Computed values

Calculations on the (010) surface of SnGeO4 (space group Cmmm) (13.1 Å film) with SevenNet-0 (machine-learned potential) yield a surface energy of 0.92 J/m².
Calculations on a (10-10) slab of WMoN2 (tungsten molybdenum nitride) (space group P-3m1) (9.8 Å film) with DFT (PBEsol) yield a surface energy of 2.25 J/m².
With rVV10, we obtain for a (100) slab of Li2HfO3 (lithium hafnium oxide) (space group C2/m) (18.7 Å film) (remark: doubtful: it includes the strain energy of another functional's geometry) a surface energy of 0.80 J/m².
Calculations on a (11-20) slab of ScGaN2 (scandium gallium nitride) (space group P3m1) (6.7 Å film) with DFT (r2SCAN) yield a surface energy of 1.49 J/m².
Calculations on the (100) surface of WRuN (space group P4/nmm) (5.7 Å film) with DFT (PBE) (remark: doubtful: the cells may differ in a second way, such as a distortion that only some of them made, so their differences needn't come from the stated change) yield a surface energy of 2.21 J/m².
Calculations on a (10-10) slab of ZrS (zirconium sulfide) (space group P6_3/mmc) (5.8 Å film) with DFT (PBEsol) yield a surface energy of 1.24 J/m².
Calculations on the (10-10) surface of CoNi2Al3 (space group P-3m1) (17.5 Å film) with DFT (PBEsol) yield a surface energy of 2.25 J/m².
With PET-OMat-S (machine-learned potential), we obtain for a (11-20) slab of Ni-Cu-In compound NiCuIn (space group P3m1) (8.4 Å film) a surface energy of 1.00 J/m².